First-principles data

compound	symmetry	case	method	remark	result
short-circuited Mo(110)/Hf0.5Zr0.5O2(001)/Mo(110) capacitor with a polar Pca2_1 film	-	8-cation-layer ordered-alloy film, bcc-Mo electrodes strained to the film lattice, monodomain, sharp interfaces, P relative to cubic fluorite, top interface with 1/2 extra H per terminal cation	TASK on r2SCAN+rVV10 geometries	not checked against measurements	difference between the polarities in the two interfaces' mean electron barrier (polarized up minus down) 0.30 eV
carborundum	P63mc	substitutional B on the C site at the (3,1) single Shockley stacking fault on the (0001) plane, 4H polytype, Zhdanov notation read towards the Si face, charge state -1	HSE06 on r2SCAN geometries (VASP)	not checked against measurements; uncertain by about 0.005 eV from the potential step across the fault	segregation energy (on the site nearest the fault plane, negative if bound, from the bulk's cubic site, from the side of the polar fault on which the guest's energy is lower) -0.057 eV
alpha-quartz SiO2	P3221	B on Si's site next to Ge on Si's site, charge -1, atom: O with 1 B at 1.49 Å and 1 Ge at 1.71 Å, 1.5 Å from the defect	r²SCAN	-	Bader charge of O (ground state) -1.38 e; change in the Bader charge of O (from the perfect crystal) 0.25 e
clean Ru(0001) surface	-	C atom (bonded to 2 H, and to 3 Ru of the surface) of intact adsorbed CH2, adsorbate coverage of 0.99 per nm²	r2SCAN ΔSCF on r2SCAN+rVV10 geometries	-	core-level C 1s binding energy (from the Fermi level, calibrated to one measured line) 283.50 eV